Computed values

formula & space group & system & theory & result \\
\hline
Ba2Sr2AgAuO4F2 & No. 12 & 4 + 4 superlattice & hybrid DFT (HSE06) & mean Ba–neighbor distance (3 nearest neighbors) 2.514 angstrom; mean Sr–neighbor distance (3 nearest neighbors) 2.388 angstrom \\
BaCaZn2Bi2H2 & Pm & 2 + 2 superlattice & hybrid DFT (HSE06) & mean Ba–neighbor distance (3 nearest neighbors) 2.742 angstrom; mean Ca–neighbor distance (3 nearest neighbors) 2.554 angstrom \\